{"compound": "CaCu4P2", "space_group": "R-3m", "method": "r2SCAN+rVV10", "mean atomic volume [Å3/atom]": 14.5}